We ran HSE06 on Mo on Zr's site in ZrO2 (space group P42/nmc) and found that its trap level E_t − E_v (+2/+1) is 2.73 eV, its trap depth E_c − E_t (+2/+1) is 2.98 eV, its trap level E_t − E_v (+1/0) is 3.01 eV, its trap depth E_c − E_t (+1/0) is 2.70 eV, its trap level E_t − E_v (0/−1) is 4.87 eV and its trap depth E_c − E_t (0/−1) is 0.85 eV.
When monoclinic La4IrPtAu2(001) surface (space group P2/m) (outermost layer a half-occupied layer of Au, subsurface 2 La) is calculated with r2SCAN, the outward relaxation of surface Au atoms relative to the slab center is -0.02 Å.